Computed values

Formula & Case & Method & Bader charge of the reacting Br atom at the transition state [e] \\
\hline
Cu(111) with a terrace Br density of 1.1 per nm² & etch step *Cu + *Br → CuBr(g) (the Cu is an adatom, and takes Br from the terrace), 0.88 nm² cell & r²SCAN+rVV10 & -0.48 \\
Ag(111) with a terrace Br density of 0.9 per nm² & etch step *AgBr + *Br → AgBr2(g) (the Ag is an adatom, and takes Br from the terrace), 1.15 nm² cell & r²SCAN+rVV10 & -0.49 \\
Co(0001) with 1.2 Br per nm² on its terrace & etch step *Co + *Br → CoBr(g) (the Co is an adatom, and takes Br from the terrace), 0.84 nm² cell & r²SCAN+rVV10 & -0.50 \\
W(110) with 3.5 Br per nm² on its terrace & etch step *WBr + *Br → WBr2(g) (the W is an adatom, and takes Br from the terrace), 1.13 nm² cell & r²SCAN+rVV10 & -0.56 \\